Calculated properties

A vacancy of N next to interstitial H in β-Si3N4 [P63/m] (charge -1, spin 1/2, on the N site with 3 Si at a mean 1.74 Å, about C1 symmetry, nucleus: N with 3 Si at 1.73 to 1.77 Å, 1.77 Å from the atom with the most spin) was studied in r²SCAN on HSE06 geometries (remark: this charge is never the stable one), where its ¹⁴N nuclear quadrupole coupling constant equals -2.15 MHz and its Voronoi atomic spin population ρ equals 0.065 electrons.